Crystal	Symmetry	Functional	Spin moment of Mo [μB]
monoclinic MoO2	-	LAK	0.56
Mo2S3	P21/m	MS2	0.09